Computed values

- pristine RuAl(110), C atom (bonded to H and 2 C, and to Ru of the surface; one of 4 alike) of intact adsorbed aniline, adsorbed at an areal density of 1.00/nm²: RPBE ΔSCF on r2SCAN+rVV10 geometries (remark: its lab check passed, but had no case like this) core-level C 1s binding energy (from the Fermi level, calibrated to one measured line) 284.27 eV
- α-cristobalite SiO₂(101) with 4.9 Q³ silanols/nm², C atom (in C6H17HfN2Se; bonded to 2 H, N and C; one of 2 alike) of the adsorbed product of the step O-Hf(NEtMe)3* + H2Se → O-Hf(NEtMe)2(SeH)* + HNEtMe (earlier: Hf(NEtMe)4 binds at O-H and loses NEtMe as HNEtMe), adsorbed at an areal density of 0.61/nm²: PBEsol ΔSCF on r2SCAN+rVV10 geometries (remark: its lab check passed, but had no case like this; the product may have lower forms) core-level C 1s binding energy (from the vacuum level of the adsorbate-free surface, calibrated to one measured line) 290.56 eV
- pristine TiN(100), C atom (bonded to O and Mo; one of 5 alike) of intact adsorbed Mo(CO)6, adsorbed at an areal density of 0.86/nm²: RPBE ΔSCF on r2SCAN+rVV10 geometries (remark: its lab check passed, but had no case like this; a charge-transfer final state, so the main line may lie higher) core-level C 1s binding energy (from the Fermi level, calibrated to one measured line) 286.32 eV
- (0001) face of ruthenium with 25% of its hcp hollows filled by oxygen in a 2×2 superstructure, C atom (bonded to 3 H and C) of intact adsorbed EtI, adsorbed at an areal density of 0.99/nm²: RPBE ΔSCF on r2SCAN+rVV10 geometries (remark: its lab check passed, but had no case like this) core-level C 1s binding energy (from the Fermi level, calibrated to one measured line) 284.82 eV
- gaseous bis(tert-butylimido)bis(dimethylamido)tungsten (W(NtBu)2(NMe2)2), C atom (bonded to 3 H and N; one of 4 alike), molecule in isolation: RPBE ΔSCF on r2SCAN+rVV10 geometries (remark: its lab check passed, but lacked some of these elements) core-level C 1s binding energy (from the vacuum level, calibrated to one measured line) 290.77 eV, core-level C 1s binding-energy shift (relative to C bonded to 4 H in gaseous CH4) -0.07 eV
- amorphous HfO2 with 6.7 OH per nm², C atom (bonded to 3 H and C; one of 4 alike) of intact adsorbed Si(OEt)4, coverage 0.84 per nm²: HSE06 ΔSCF on r2SCAN+rVV10 geometries (remark: its lab check passed, but had no case like this; one small patch, and a learned potential made the glass; a bond of the surface opens) core-level C 1s binding energy (from the vacuum level of the adsorbate-free surface, calibrated to one measured line) 289.75 eV
- bare, unpassivated (0001) surface of the α polymorph of Al₂O₃, C atom (bonded to 3 H and N; one of 2 alike) of intact adsorbed HNMe2, adsorbed at an areal density of 0.73/nm²: PBEsol ΔSCF on r2SCAN+rVV10 geometries core-level C 1s binding energy (from the vacuum level of the adsorbate-free surface, calibrated to one measured line) 291.67 eV
- pristine C54 TiSi₂(001), C atom (in C4H10N; bonded to 2 H, N and C; one of 2 alike) of reacted Ta(NtBu)(NEt2)3 (split into C12H29N3Ta (on Si and Ti) and C4H10N (on Si and Ti)), adsorbed at an areal density of 0.64/nm²: RPBE ΔSCF on r2SCAN+rVV10 geometries (remark: its lab check passed, but had no case like this; the thin slab distorts; the surface is metastable, as it has a lower form; other products may be lower) core-level C 1s binding energy (from the Fermi level, calibrated to one measured line) 285.71 eV
- Rh(111) (clean surface), C atom (bonded to 3 H and O) of intact adsorbed MeOH, adsorbed at an areal density of 1.01/nm²: PBEsol ΔSCF on r2SCAN+rVV10 geometries core-level C 1s binding energy (from the Fermi level, calibrated to one measured line) 285.93 eV
- H/Si(100)-(2×1) (1 ML, one H per dimer atom), C atom (in C5H9O2; bonded to 2 C and O) of reacted acetylacetone (enol) (turned into C5H9O2 (with H from the slab, on Si)), adsorbed at an areal density of 0.85/nm²: r2SCAN ΔSCF on r2SCAN+rVV10 geometries (remark: other products may be lower) core-level C 1s binding energy (from the vacuum level of the adsorbate-free surface, calibrated to one measured line) 290.66 eV
- Y₂O₃(111) (bixbyite, hydroxylated, bridging OH: 3.1 nm⁻²), C atom (in C2H5S; bonded to 2 H, C and S) of the adsorbed product of the step OH* + EtSH → SEt* + H2O, adsorbed at an areal density of 0.52/nm²: HSE06 ΔSCF on r2SCAN+rVV10 geometries (remark: its lab check passed, but had no case like this; the product may have lower forms) core-level C 1s binding energy (from the vacuum level of the adsorbate-free surface, calibrated to one measured line) 289.70 eV
- (2×2)-O_fcc/Ir(111) at θ_O = 0.25, C atom (in CH3Zn; bonded to 3 H and Zn) of reacted ZnMe2 (split into CH3Zn (on Ir) and CH3 (on Ir)), adsorbed at an areal density of 0.98/nm²: PBEsol ΔSCF on r2SCAN+rVV10 geometries (remark: its lab check passed, but had no case like this; other products may be lower) core-level C 1s binding energy (from the Fermi level, calibrated to one measured line) 282.79 eV
- O-covered Mo(110) (0.50 ML, threefold sites, 2×1), C atom (in C2H5; bonded to 2 H and C, and to 2 Mo of the surface) of reacted GaEt3 (split into C4H10Ga (on O) and C2H5 (on Mo)), adsorbed at an areal density of 0.89/nm²: r2SCAN ΔSCF on r2SCAN+rVV10 geometries (remark: its lab check passed, but had no case like this; other products may be lower) core-level C 1s binding energy (from the Fermi level, calibrated to one measured line) 283.57 eV
- gaseous fluorodimethylaluminium (AlMe2F), C atom (bonded to 3 H and Al; one of 2 alike), molecule in isolation: RPBE ΔSCF on r2SCAN+rVV10 geometries (remark: its lab check passed, but lacked some of these elements) core-level C 1s binding energy (from the vacuum level, calibrated to one measured line) 289.92 eV, core-level C 1s binding-energy shift (relative to C bonded to 4 H in gaseous CH4) -0.92 eV
- pristine AlN(10-10), C atom (in C3H7O; bonded to H, O and 2 C) of reacted iPrOH (split into C3H7O (on Al) and H (on N)), adsorbed at an areal density of 1.08/nm²: PBEsol ΔSCF on r2SCAN+rVV10 geometries (remark: its lab check passed, but had no case like this; other products may be lower) core-level C 1s binding energy (from the vacuum level of the adsorbate-free surface, calibrated to one measured line) 290.94 eV
- amorphous InGaZnO4 with 6.9 OH per nm², C atom (in C2H6Al; bonded to 3 H and Al; one of 2 alike) of the adsorbed product of the step O-H* + AlMe3 → O-AlMe2* + CH4, coverage 0.86 per nm²: HSE06 ΔSCF on r2SCAN+rVV10 geometries (remark: its lab check passed, but had no case like this; one small patch, and a learned potential made the glass; the surface is metastable, as it has a lower form; the product may have lower forms) core-level C 1s binding energy (from the vacuum level of the adsorbate-free surface, calibrated to one measured line) 287.85 eV